Simulation summary

crystal, case, method, "Cu 2p3/2 core-level binding energy (CLBE, Fermi-level reference, aligned to one measured peak) [eV]", Cu 2p3/2 CLS relative to the substrate component [eV], Cu 2p3/2 initial-state shift vs. the substrate line [eV], final-state relaxation term in BE(Cu 2p3/2) − BE(substrate Cu 2p3/2) [eV]
adsorbate-free Cu (111) facet, "surface Cu atom (bonded to 9 Cu, and to N of the adsorbate; 0.1 Å above the adsorbate-free surface's top heavy atom; one of 2 alike) beside intact adsorbed N2H4, surface coverage 1.14 nm⁻²", r2SCAN ΔSCF on r2SCAN+rVV10 geometries, 932.54, -0.27, -0.26, -0.01